First-principles data

Calculations on Ru(CH3O)F4 + CH3OH → Ru(CH3O)2F3 + HF (gas-phase protonolysis) with PBE0-D3(BJ)//ωB97X-D3(BJ) (remark: the same calculation in ωB97M-V missed its lab check on activation energies; the saddle lies below the separated products; spin-contaminated) yield a 298 K activation enthalpy for the doublet channel measured from the separated-reactant asymptote of -22.1 kJ/mol. Calculations on Re substituting for Al (Re(Al)) in wurtzite AlN (M_tot = 2 μ_B at q = +2, M_tot = 1 μ_B at q = +1) with DD-r²SCAN (remark: such values missed their lab check) yield a vertical emission energy for radiative capture of an electron by the defect in charge state +2 of 3.00 eV, a vertical defect-to-conduction-band transition energy, initial charge +1 of 4.56 eV, a vertical emission energy for radiative hole capture at charge state +1 of 2.09 eV and a vertical optical transition energy for hole ionization at q = +2 of 3.65 eV. With PBE0-D3(BJ)/SMD//B3LYP-D4, we obtain for aqueous-phase Si–N bond cleavage by H2O in the silicon nitride model cluster SiF3-NHSiH3 (no extra explicit waters, [etchant] = 1 mol/L, alternative (non-lowest) associative route) (remark: this method missed its lab check; ωB97M-V's Si-N barriers are far below those from measured etch rates) a ΔG‡ at 25 °C (maximum rise in G from the reactants or any prior minimum) of 98.2 kJ/mol. With DFT-r2SCAN, we obtain for a Ga atom (bonded to 5 O; 3.42 Å from the defect) at an O vacancy with two H 3.9 and 4.1 Å away (charge 0; as two H on metals; the missing O was bonded to 3 Ga; the metals nearest to the vacant site are Ga at 2.1 Å, Ga at 2.1 Å, Ga at 2.8 Å, Ga at 2.9 Å and Ga at 2.9 Å) in In-Ga-O in the amorphous phase (In:Ga at. ratio 1:5) (remark: not checked against measurements; a learned potential made the glass; includes a lasting rearrangement of the glass; with the core hole its sign may differ) an initial-state Ga 1s binding energy relative to the average for gallium in the defect-free film of -0.29 eV and a defect-induced initial-state shift in the Ga 1s binding energy of the same atom of -0.42 eV. Calculations on an O atom (bonded to 1 In and 2 Ga; 3.71 Å from the defect) at an O vacancy holding one H (charge -1; as H on metal; the missing O was bonded to 1 In, 1 Ga and 1 Zn; nearest metals In at 1.6 Å, Zn at 1.9 Å, Ga at 2.1 Å, Ga at 3.1 Å and Ga at 3.3 Å) in amorphous In-Ga-Zn oxide (In:Ga:Zn = 1:2:1) with DFT-r2SCAN (remark: such values missed their lab check; a learned potential made the glass; it may ionize in a larger cell; metals trap two of the electrons, and in HSE06 such forms are almost never as stable as charge +1; includes a lasting rearrangement of the glass) yield a nuclear quadrupole coupling constant C_Q of ¹⁷O of -3.10 MHz and a η_Q of 0.67. With LAK on r²SCAN geometries, we obtain for an O atom (bonded to 3 In and 1 Ga; 2.61 Å from the defect) at an O vacancy holding one H (charge -1; as H on metal; the missing O was bonded to 2 In and 1 Ga; nearest metals In at 2.0 Å, In at 2.1 Å, Ga at 2.1 Å, Zn at 2.7 Å and Zn at 3.2 Å) in amorphous multicomponent oxide with In, Ga and Zn cations in a mole ratio of 2:1:1 (remark: such values missed their lab check; a learned potential made the glass; it may ionize in a larger cell; metals trap two of the electrons, and in HSE06 such forms are almost never as stable as charge +1) a nuclear quadrupole coupling constant C_Q of ¹⁷O of -3.59 MHz. Calculations on CH2C(CH2)NH2 on η2-CuAl(001) with mixed Al/Cu termination (cell axes ordered b < c < a) with rev-vdW-DF2 (remark: this method missed its lab check) yield a ΔE_form with CH4, NH3 and H2 gases as the energy reference of 1.75 eV. With DFT-r2SCAN, we obtain for Ir substituting for B (Ir(B)) in cubic BN (F-43m, cubic) a nearest-neighbour distance d_NN of Ir (neighbour: N), charge +2 of 1.83 angstrom, an Ir displacement from the ideal lattice site, charge state +2 of 0.03 angstrom, a nearest-neighbour distance d_NN of Ir (neighbour: N), charge +1 of 1.86 angstrom, an Ir displacement from the ideal lattice site, charge state +1 of 0.09 angstrom, a nearest-neighbour distance d_NN of Ir (neighbour: N), charge 0 of 1.87 angstrom and an Ir displacement from the ideal lattice site, charge state 0 of 0.01 angstrom. Calculations on a Ga atom (bonded to 5 O; 3.63 Å from the defect) at an O vacancy with one H 3.5 Å away (charge -1; as H on metal; the missing O was bonded to 1 In and 3 Zn; the metals nearest to the vacant site are In at 1.6 Å, In at 1.8 Å, Zn at 2.0 Å, Zn at 3.6 Å and In at 3.9 Å) in InGaZnO4 (amorphous, quench rate = 270 K/ps) with DFT-r2SCAN (remark: such values missed their lab check; a learned potential made the glass; metals trap two of the electrons, and in HSE06 such forms are almost never as stable as charge +1; includes a lasting rearrangement of the glass) yield a NQCC C_Q for Ga-71 of 16.2 MHz and a η_Q of 0.85. Calculations on a slab model of the orthorhombic Pca21 ZrO2 (100) surface (free-standing, 6 cation layers) (scandium substituted for zirconium in the second cation layer, 2 Sc and 1 oxygen vacancy per 51 Å² (1×2) cell, bare surfaces, polar axis along c) with r²SCAN on r²SCAN+rVV10 geometries (remark: the same calculation in r2SCAN+rVV10 missed its lab check; includes a move of the O vacancy to the surface; includes a rearrangement of a face with the dopants in the middle) yield an E_seg (vs. film center, < 0 favorable) of -0.131 eV per Sc. With PBEsol on HSE06 geometries, we obtain for a Si dangling bond (backed by two O and one Si) with added F (charge 0; 1.6 Å into the amorphous SiO2 from the interface; nearest its centre are F at 0.8 Å, Si at 0.8 Å and O at 2.0 Å) in a stack of SiO2/Si(111) stack (remark: atoms' shifts narrowly missed their lab check; one small model of the interface) a change in initial-state Si 2p binding energy caused by the defect at one atom 0.8 Å from its centre of 0.77 eV, a mean initial-state O 1s core-level shift (CLS) in binding energy due to the defect for 2 atoms at 2.0 Å from its centre of 0.21 eV, a change in initial-state Si 2p binding energy caused by the defect at one atom 2.7 Å from its centre of 0.18 eV, a change in initial-state O 1s binding energy caused by the defect at one atom 3.1 Å from its centre of -0.39 eV, a change in initial-state Si 2p binding energy caused by the defect at one atom 3.1 Å from its centre of 0.10 eV and a change in initial-state Si 2p binding energy caused by the defect at one atom 3.4 Å from its centre of 0.13 eV. With rev-vdW-DF2, we obtain for AlBrCl2* → AlBrCl* + Cl* on the Al-terminated D0₂₃ ZrAl3(110) surface (remark: this method missed its lab check) a barrier height from the adsorbed reactant to the transition state of 0.11 eV and an energy of the activated complex relative to the reactant in the gas phase of -2.16 eV.